First-principles data

Q: What does HSE06 on r2SCAN geometries give for a Zn atom (bonded to 4 O; 2.91 Å from the defect) (the higher in coupling of 2 such) at an O vacancy holding one H (charge -1; as H on metal; the missing O was bonded to 2 In and 1 Zn; nearest metals Zn at 1.4 Å, Ga at 1.5 Å, In at 2.4 Å, Zn at 2.9 Å and Zn at 3.5 Å) in melt-quenched amorphous InGaZnO₄ (quench rate 3 K/ps) (remark: such values missed their lab check; a learned potential made the glass; metals trap two of the electrons, and in HSE06 such forms are almost never as stable as charge +1)?
A: The quadrupole coupling C_Q of ⁶⁷Zn is 27.7 MHz.

Q: What does r2SCAN+rVV10 give for the reaction MoCl5 → MoCl4* + Cl* at a full inhibitor layer of (dimethylamino)trimethylsilane (bound by SiMe3(NMe2) → SiC5H14N* + ½ H2; 1.9 per nm²) on bare Ru(0001) (1.57 nm² cell) (remark: the inhibitors move aside, over an unknown barrier)?
A: The reacting Mo-Cl distance at the transition state is 3.04 Å and the reacting Cl-Ru distance at the transition state is 2.49 Å.

Q: What does transition-state theory on r2SCAN+rVV10 give for the reaction Hf(NMe2)4 → C8H23HfN4* + H* (by C-H scission; Hf(NMe2)4 = tetrakis(dimethylamido)hafnium) at a full inhibitor layer of 1-octanethiol (bound by OctSH → C8H17S* + ½ H2; 6.1 per nm²) on clean (111) surface of copper (1.48 nm² cell, gas at 10 Pa) (remark: not checked against measurements; a structure isn't fully relaxed; a surface atom is drawn up, over an unknown barrier; from a constrained structure, not a true saddle; its electronic state is in doubt; the final products' energy is unknown; with estimated vibrations)?
A: The log10 of the net rate per site in s⁻¹, ignoring competing reactions (150 °C) is -58.1, the log10 of the net rate per site in s⁻¹, ignoring competing reactions (250 °C) is -48.0 and the log10 of the net rate per site in s⁻¹, ignoring competing reactions (350 °C) is -41.2.

Task: estimate the r2SCAN ΔSCF on r2SCAN+rVV10 geometries result for an N atom (bonded to H, N and C) of intact adsorbed benzotriazole on dried amorphous SiO2, with strained, exposed Si and 1.4 free OH per nm² (coverage 0.69 per nm²) (remark: not checked against measurements; one small patch, and a learned potential made the glass; the surface is metastable, as it has a lower form).
Answer: initial-state part of the N 1s shift (relative to N bonded to H, C and N in gaseous benzotriazole) 2.53 eV

Q: What does RPBE//r2SCAN+rVV10 give for the reaction BH3(g) → BH2* + H* (dissociative adsorption) at the two atoms of one dimer (bare Si and bare Si) on clean Si(001)-(2×1) with one Sb substituted at the closest like top-layer site that is not bonded to the reaction site (2.36 nm² cell) (remark: r2SCAN+rVV10 missed its lab check on barriers)?
A: The activation barrier (from the adsorbed state) is 0.07 eV, the transition-state energy (relative to the separated reactants) is -1.60 eV and the reverse barrier is 0.06 eV.

Q: What does ωB97M-V//ωB97X-D3(BJ) give for the ligand-exchange pathway from TiI₄ + SiH(CH₃)₃ to TiHI₃ + SiI(CH₃)₃ in the gas phase (remark: not checked against measurements)?
A: The activation enthalpy at 298 K (from separated reactants, singlet path) is 85.5 kJ/mol.

Task: estimate the PBEsol (partly with r2SCAN force constants) + T-matrix and Boltzmann transport result for substitutional Ti on the C site (Ti_C) in 4H-silicon carbide (P6₃mc) (4H polytype, hexagonal (h) C site, charge +2, Ti relaxed off the site, like an interstitial beside a vacancy, no free-carrier scattering, 1e20 defects/cm³, averaged over directions) (remark: the same calculation in r2SCAN missed its lab check on dopants that give free carriers; the defect's scattering is probably a little low; from a small supercell, whose images affect the defect strongly).
Answer: reduction of the lattice thermal conductivity at 300 K 66 % and added thermal resistivity at 300 K 4.6 m K/kW

Task: estimate the r2SCAN on r2SCAN+rVV10 geometries result for one Ar atom in hydrogenated a-Si containing 10 atomic percent hydrogen (represented by H₁₂Si₁₀₈) (at one cell's lowest site, centred 2.31 Å from the nearest atom of the undisturbed glass, closest contact Ar to H 2.47 Å) (remark: not checked against measurements; a learned potential made the glass).
Answer: solution energy (from the free gas, negative if bound) 0.30 eV

Task: estimate the CCSD(T)//ωB97X-D3(BJ) result for the reaction CClI(g) + e⁻ → CCl⁺(g) + I⁻(g) + e⁻ (remark: not checked against measurements).
Answer: thermochemical threshold energy at 0 K 7.75 eV

Task: estimate the ωB97X-D3(BJ) result for gaseous Co(allyl) (name: (allyl)cobalt).
Answer: Hirshfeld charge on the Co atom 0.31 e, Hirshfeld charge on the allyl ligand -0.31 e, Hirshfeld spin population on the Co atom 1.92 and Hirshfeld spin population on the allyl ligand 0.08

Task: estimate the PBEsol result for Kᵢ migration in monoclinic hafnium oxide (P2₁/c) (path: the lowest for long-range travel along one line, charge +1) (remark: a rival form or path lies close; not checked against measurements).
Answer: lowest principal value of the saddle's elastic dipole less the ground state's orientation average (positive if it expands the crystal) -1.2 eV, middle principal value of the saddle's elastic dipole less the ground state's orientation average (positive if it expands the crystal) 14.7 eV and highest principal value of the saddle's elastic dipole less the ground state's orientation average (positive if it expands the crystal) 17.0 eV

Q: What does LAK on r2SCAN geometries give for an In atom (neighbours O at 2.07, 2.12, 2.13, 2.15 and 2.21 Å; nearest metal Ga at 3.16 Å; 6.45 Å from the defect) at an O vacancy holding one H (charge 0; as H on metal; the missing O was bonded to 1 In, 1 Ga and 1 Zn; nearest metals Ga at 1.8 Å, Zn at 1.9 Å, In at 2.7 Å, Zn at 3.0 Å and Zn at 3.3 Å) in amorphous oxide with a metal composition of In:Ga:Zn = 2:1:2 (remark: not checked against measurements; a learned potential made the glass; it may ionize in a larger cell; the isotropic part lacks core polarization; this form is never the stable one in HSE06)?
A: The isotropic ¹¹⁵In hyperfine coupling is 130 MHz, the principal ¹¹⁵In hyperfine value (smallest in size) is 125 MHz, the principal ¹¹⁵In hyperfine value (middle in size) is 125 MHz and the principal ¹¹⁵In hyperfine value (largest in size) is 139 MHz.